- hydrogen-passivated silicon (110) surface outside the reaction site, reaction Si2H6(g) → Si2H5* + H* (dissociative adsorption) at two bonded surface atoms (bare Si and bare Si), 1.25 nm² cell: HSE06-D3(BJ)//r²SCAN+rVV10 (remark: not checked against measurements) pre-reaction adsorption energy, negative when bound -0.65 eV, reaction energy ΔE, separated reactants → product -2.57 eV
- (101)-oriented SiO2 in the α-cristobalite phase with a surface NH2 concentration of 4.9/nm², reaction N-H* + Zr(NMe2)4 → N-Zr(NMe2)3* + HNMe2 (first ligand exchange), 1.63 nm² cell: rev-vdW-DF2//r²SCAN+rVV10 (remark: not checked against measurements; the surface is metastable, as it has a lower form) pre-reaction adsorption energy, negative when bound -0.82 eV, reaction energy after desorption of the gaseous product, relative to the separated reactants -0.26 eV, energy of the separated products relative to the separated reactants, at the best site found -0.63 eV, pre-desorption reaction energy, from separated reactants to adsorbed products -1.18 eV, desorption energy of the gas-phase product 0.93 eV